Simulation summary

With HSE06, with r2SCAN's spin-orbit correction, we obtain for orthorhombic AsIn3P2 (space group #44) (wavelength: 670, thickness: 2000, diameter: 20, bias: 3, gap: HSE06, bands: semilocal, electron mobility: 15000) (remark: with an input set by hand) a computed energy gap of the photodiode's absorbing layer of 0.93 eV.
With r2SCAN, of the electrons alone, at long wavelengths, we obtain for monoclinic Al5O15P3 (space group #5) a birefringence of 0.011 and a refractive index n of 1.538.
With r2SCAN+U, we obtain for orthorhombic FeGeK2O4 (space group #29) (remark: the magnetic order is undecided) a net magnetization of 0.00 Bohr magnetons per atom.
Calculations on the (100) surface of triclinic In2S5Ti (space group #2) with r2SCAN+rVV10 yield a surface energy σ of 0.46 J/m^2.
Calculations on trigonal As2Nb3Te2 (space group #164) with optB86b-vdW yield an E_f of -0.56 eV per atom.
With r2SCAN linear response, Monte Carlo, we obtain for KBa2CrNbReO9 (space group P3m1) (transition: Curie) a Curie temperature from linear-response exchange parameters of 388 K.
With r²SCAN, we obtain for Sc8N7 (space group P4332) a crystallographic density Dx of 4.14 g cm⁻³, an E_compound − E_competing phases of -8 meV atom⁻¹, a cohesive energy Ec of 6.43 eV per atom and a N(EF) of 0.14 per eV per atom.
Calculations on orthorhombic AsMgPSn (space group #24) with r2SCANh yield a computed band gap of 1.86 eV.
Calculations on Gd2ZrO5 (space group Cmcm) with r²SCAN (remark: without scattering by spins) yield a lattice thermal conductivity along the a axis at 300 K from the Boltzmann transport equation with r2SCAN of 9.78 W m⁻¹ K⁻¹, a component of the lattice thermal conductivity tensor along b at 300 K (DFT-r2SCAN, BTE) of 6.52 W m⁻¹ K⁻¹, a c-axis phonon thermal conductivity κph at T = 300 K (Boltzmann transport equation, r²SCAN meta-GGA) of 10.86 W m⁻¹ K⁻¹, an isotopically pure average lattice thermal conductivity at 300 K (r2SCAN, BTE) of 9.10 W m⁻¹ K⁻¹ and a highest principal lattice thermal conductivity (LTC) at 300 K from an r2SCAN phonon BTE calculation of 10.86 W m⁻¹ K⁻¹.
Calculations on the (100) surface of orthorhombic As2CdGe3P4Zn2 (space group #43) with r²SCAN yield a surface energy σ of 0.72 J/m^2.
Calculations on tetragonal BeFSbSr (space group #129) (temperature: 300) with Boltzmann equation in r2SCAN yield an average lattice thermal conductivity at 300 K from the Boltzmann transport equation with r2SCAN of 6.21 W m⁻¹ K⁻¹, a minimum over directions of the r2SCAN lattice thermal conductivity (LTC) at 300 K of 3.56 W m⁻¹ K⁻¹, a κph anisotropy (most conductive over least conductive direction) at T = 300 K in r2SCAN of 2.1, a mean relative phonon linewidth at 300 K (r2SCAN) of 1.7 % and a r2SCAN BTE coherent share of κ_lat at 300 K of 2.13 %.
Calculations on hexagonal indium bismuthide (space group #187) with r2SCAN+rVV10 yield an E_f of 0.05 eV per atom.